crystal & system & theory & remark & thermochemical threshold energy at 0 K [eV] \\
\hline
reaction AsHBr2(g) + e⁻ → AsBr2⁺(g) + H(g) + 2e⁻ & - & CCSD(T)//ωB97X-D3(BJ) & not checked against measurements & 11.14 \\
gas-phase ion-pair formation e⁻ + BuPO3H2 → nBu⁺ (rearranged) + PO(OH)2⁻ + e⁻ & parent molecule: butylphosphonic acid & CCSD(T)//ωB97X-D3(BJ) & not checked against measurements & 8.67 \\
gas-phase dissociative electron attachment e⁻ + ZrCl(OEt) → Zr(OEt) + Cl⁻ & - & ωB97M-V//ωB97X-D3(BJ) & not checked against measurements; a ground state's spin is unsure & 1.50 \\
gas-phase dissociative ionization e⁻ + MoO(NMe2) → Mo(NMe2)⁺ + O + 2 e⁻ & - & B2GP-PLYP-D3(BJ)//ωB97X-D3(BJ) & not checked against measurements & 13.04 \\
the gas-phase dissociative electron attachment e⁻ + TaO2I → TaO2 + I⁻ & - & CCSD(T)//ωB97X-D3(BJ) & not checked against measurements & 0.21 \\
gas-phase dissociative electron attachment e⁻ + GeH3(SiMe3) → GeH3 + SiMe3⁻ & - & r²SCAN-D4//ωB97X-D3(BJ) & not checked against measurements & 2.37 \\
gas-phase dissociative ionization e⁻ + TiMe → Ti + CH3⁺ + 2 e⁻ & - & r²SCAN-D4//ωB97X-D3(BJ) & not checked against measurements; a ground state's spin is unsure & 12.93 \\
reaction WOBr4(g) + e⁻ → WBr4⁺(g) + O⁻(g) + e⁻ & - & PBE0-D3(BJ)//ωB97X-D3(BJ) & not checked against measurements & 12.17 \\
the gas-phase dissociative ionization e⁻ + ZrF4(PH3) → ZrF4 + PH3⁺ + 2 e⁻ & - & B2GP-PLYP-D3(BJ)//ωB97X-D3(BJ) & not checked against measurements & 10.15 \\
gas-phase ion-pair formation e⁻ + iPr-fmd → (CH3)2CHNCH⁻ + NiPr⁺ (rearranged) + e⁻ & parent molecule: the neutral radical of the N,N'-diisopropylformamidinato ligand & CCSD(T)//ωB97X-D3(BJ) & not checked against measurements & 9.47 \\
reaction CCl3O(g) + e⁻ → COCl2⁺(g) + Cl(g) + 2e⁻ & parent molecule: trichloromethoxy radical & CCSD(T)//ωB97X-D3(BJ) & not checked against measurements & 10.77 \\
gas-phase dissociative electron attachment e⁻ + Ir(MeCp)(cod) → Ir(cod) + MeCp⁻ & cod: 1,5-cyclooctadiene & r²SCAN-D4//ωB97X-D3(BJ) & not checked against measurements & 3.24 \\
the gas-phase dissociative electron attachment e⁻ + SeEtCl → SeEt + Cl⁻ & - & B2GP-PLYP-D3(BJ)//ωB97X-D3(BJ) & not checked against measurements & -0.90 \\
gas-phase dissociative ionization e⁻ + Ir(NMe2) → Ir⁺ + NMe2 + 2 e⁻ & - & r²SCAN-D4//ωB97X-D3(BJ) & not checked against measurements; a ground state's spin is unsure & 11.78 \\
reaction GeCl(NH2)(g) + e⁻ → GeCl(g) + NH2⁺(g) + 2e⁻ & - & CCSD(T)//ωB97X-D3(BJ) & not checked against measurements & 14.91 \\
gas-phase dissociative ionization e⁻ + ZrF4(NCMe) → ZrF3(NCMe)⁺ + F + 2 e⁻ & NCMe: acetonitrile & B2GP-PLYP-D3(BJ)//ωB97X-D3(BJ) & not checked against measurements & 12.29 \\
the gas-phase ion-pair formation e⁻ + ZnFI → ZnF⁺ + I⁻ + e⁻ & - & ωB97M-V//ωB97X-D3(BJ) & not checked against measurements & 9.65 \\
gas-phase dissociative electron attachment e⁻ + MoCl(NCMe)2 → Mo(NCMe)2⁻ + Cl & NCMe: acetonitrile & ωB97M-V//ωB97X-D3(BJ) & not checked against measurements; spin-contaminated & 4.01 \\
the gas-phase dissociative ionization e⁻ + InMe3(thf) → InMe2(thf) + CH3⁺ + 2 e⁻ & thf: tetrahydrofuran & PBE0-D3(BJ)//ωB97X-D3(BJ) & not checked against measurements & 12.72 \\
non-resonant production of the fragment ion pair Ga⁺ + SiH3O⁻ by electron impact on gaseous Ga(OSiH3) & - & PBE0-D3(BJ)//ωB97X-D3(BJ) & not checked against measurements & 7.85 \\
reaction Ge(SH)3(g) + e⁻ → Ge(SH)2(g) + SH⁺(g) + 2e⁻ & - & CCSD(T)//ωB97X-D3(BJ) & not checked against measurements & 11.63 \\
the gas-phase ion-pair formation e⁻ + SnClI3 → SnClI2⁺ + I⁻ + e⁻ & - & r²SCAN-D4//ωB97X-D3(BJ) & not checked against measurements & 7.25 \\
the gas-phase dissociative electron attachment e⁻ + Co(CO)2(NO)(NCMe) → Co(CO)2(NO)⁻ + MeCN & NCMe: acetonitrile & PBE0-D3(BJ)//ωB97X-D3(BJ) & not checked against measurements & -0.80 \\
the gas-phase ion-pair formation e⁻ + TaF5(AsH3) → TaF4(AsH3)⁺ + F⁻ + e⁻ & - & r²SCAN-D4//ωB97X-D3(BJ) & not checked against measurements & 9.52 \\